Computed values

one HF molecule interacting with a free-standing graphene sheet with a naphthalene-shaped ten-atom vacancy whose 8 edge atoms are each bonded to one H atom was studied in HSE06-D3(BJ) on r²SCAN+rVV10 geometries (remark: r2SCAN+rVV10 missed its lab check on the few such cases measured; partly strain, at r2SCAN+rVV10's lattice constant), where its permeation transition-state energy relative to the gas phase equals 0.080 eV and its permeation barrier height E(TS) − E(physisorbed) equals 0.264 eV.